First-principles data

## beryllium cadmium zinc telluride (Be2CdZn2Te5) in I-4m2, no. 119
r²SCAN+D4 results
remark: without LO-TO splitting
top optical phonon: 482 cm⁻¹

## lutetium indium nitride (Lu3InN) in Pm-3m, no. 221, same cell size and shape as Sc3InN
BEEF-vdW results
density of states within about 0.2 eV of the Fermi level: 0.330 states/eV per atom

## Mg2BeO3 in Cc
HSE06 hybrid DFT results
energy of formation: -2.66 eV per atom

## Al4N3Sb in Pmm2, no. 25
r2SCAN meta-GGA results
remark: without LO-TO splitting
top optical phonon: 684 cm⁻¹

## intermetallic Ta2Sn in P6_3/mmc, no. 194
r2SCAN meta-GGA results
lowest optical phonon at the zone centre (negative if imaginary): -71.95 cm⁻¹

## GeS2 (germanium disulphide) in I-42d, no. 122, +1.5% biaxial strain parallel to (001)
r2SCAN meta-GGA results
lowest optical phonon at the zone centre (negative if imaginary): 100.4 cm⁻¹

## CsClF6 in R-3, no. 148
DFT (PBEsol) results
remark: without LO-TO splitting
top optical phonon: 589 cm⁻¹

## Ga5In3P8 in P3m1
r²SCAN+rVV10 results
mean electron mass: 0.19 electron masses